Crystal, Symmetry, System, Method, Result
In4Sn3O12, P1, 300 K, r2SCAN meta-GGA, κ_L 3.4 W m-1 K-1; phonon thermal conductivity of the isotopically pure crystal 3.4 W m-1 K-1; lattice thermal conductivity including grain-boundary scattering (100 nm grains) 2.4 W m-1 K-1; phonon thermal diffusivity 1.3 mm²/s; heat capacity at constant volume (C_v) 2.64 MJ/(m³ K); heat-capacity-weighted mean anharmonic linewidth relative to frequency (%) 3.3
Be5Te3Se2, I-4m2, 300 K, r2SCAN meta-GGA, lattice thermal conductivity κ_L in the a direction 42 W m-1 K-1; κ_L along b 42 W m-1 K-1; κ_ph ∥ c 22 W m-1 K-1